compound	symmetry	system	functional	remark	equilibrium activation energy of diffusion by Ti vacancies, from its most stable site (Ti-rich) [eV]	equilibrium activation energy of diffusion by Ti vacancies, from its most stable site (Si-rich) [eV]
pentatitanium trisilicide	P63/mcm, #193	Ca solute, chemical potentials bounded by the elemental phases or spontaneous vacancy formation, competing compounds not considered	r2SCAN meta-GGA	this method missed its lab check; this route is in doubt	5.65	4.35